Computed values

Cu5InSi (space group P4/mmm, #123) was studied in r²SCAN, where its ΔE_f equals 0.0 eV atom⁻¹.
Within r2SCAN+U, CrPaZrO6 (space group P-31c, #163) is found to have a VBM offset between the two spin channels of 0.31 eV and an energy separation between the spin-up and spin-down conduction band minima of 0.58 eV.
Sr3Zn3In (space group C2/m, #12) was studied in r²SCAN, where its ΔE_f equals -0.3 eV atom⁻¹.
KLi6ZrO6 (space group R-3m, #166) was studied in HSE06, where its calculated bandgap E_g for a single spin orientation equals 6.53 eV.
Within r²SCAN, Ba3CaRu2O9 (space group P-3m1, #164) is found to have a valence-band hole effective mass within the ab plane of 2.9 mₑ and a hole eff. mass (c direction) of 4.3 mₑ.
V2Se3 (space group C2/c, #15) was studied in r²SCAN, where its V 3d PDOS at E_F (states/eV/V atom) equals 0.38 and its Se 4p PDOS at E_F (states/eV/Se atom) equals 0.12.
Within r2SCAN+rVV10, CaCuScTe3 (space group Pnma, #62) is found to have a m*_DOS (electrons) of 0.97 mₑ, a N_C (300 K) of 2.4e+19 cm⁻³, a gap to the next-higher conduction band of 0.00 eV, an effective mass of holes of 0.47 mₑ, a valence band DOS mass of 0.71 mₑ and an effective density of states in the valence band at 300 K of 1.5e+19 cm⁻³.
Mg2Al2Po5 (space group P-3m1) was studied in r2SCAN+rVV10, where its E above hull equals 42 meV atom⁻¹, its cohesion energy equals 3.04 eV atom⁻¹, its ρ equals 6.49 g cm⁻³ and its formation energy per atom including spin-orbit coupling equals -0.340 eV atom⁻¹.
K4La3PuTe8 (space group R-3m, #166) was studied in r2SCAN+rVV10, where its Pu magnetic moment equals 4.98 Bohr magnetons.
Within r2SCAN+rVV10 shifted to the HSE06 gap, lanthanum sesquichloride (La2Cl3) (space group C2/m, #12) is found to have a RI at 589 nm (along b) of 2.32, a n(589 nm) at 27° from c of 2.09 and a refractive index at 589 nm in a direction 53° from the a axis of 2.57.
Within r²SCAN, LaZn2Al (space group Amm2, #38) is found to have an average atomic basin volume of lanthanum from Bader analysis of 23.0 Å³, an average atomic basin volume of zinc from Bader analysis of 20.2 Å³ and an average atomic basin volume of aluminum from Bader analysis of 19.2 Å³.
Ru3PtGa4 (space group Pmmm, #47) was studied in r²SCAN, where its unscreened intraband plasma energy equals 5.26 eV, its minimum principal-axis bare plasma energy ħω_p,min equals 4.79 eV, its energy of the lowest plasmon mode equals 21.12 eV, its solar absorptivity of the opaque material equals 45 %, its fraction of daylight transmitted by a 10-nm-thick film equals 28 % and its hyperbolic spectral bandwidth Δ(ħω) equals 0.00 eV.
Within r²SCAN, LaRhPdSnSb (space group P4/nmm) is found to have a net magnetization of 0.043 T and a P(E_F) of 7 %.
PbYbBr4 (space group P2/m, #10) was studied in r2SCAN+rVV10, where its ΔE_f equals -1.6 eV atom⁻¹.
MgNbNiIr (space group F-43m, #216) was studied in r²SCAN, where its total magnetic moment per atom equals 0.0 μ_B/atom.
Within r2SCAN+rVV10, Ba2WS5 (space group I4mm, #107) is found to have a valence-band hole effective mass within the ab plane of 0.61 mₑ and a hole eff. mass (c direction) of 3.4 mₑ.